Calculated properties

Formula; System; Functional; Remark; Oxygen-17 quadrupolar coupling C_Q [MHz]
InGaZnO4 in a low-density amorphous state at 5.24 g/cm³; "O atom (bonded to 2 In and 2 Zn; 3.44 Å from the defect) at an O vacancy (charge +2; the missing O was bonded to 2 In and 1 Zn; nearest metals In at 2.0 Å, In at 2.1 Å, Zn at 2.3 Å, Ga at 3.1 Å and Zn at 3.2 Å)"; LAK on r2SCAN geometries; "such values missed their lab check; a learned potential made the glass; includes a lasting rearrangement of the glass; the sign means little, as η is near 1"; -3.63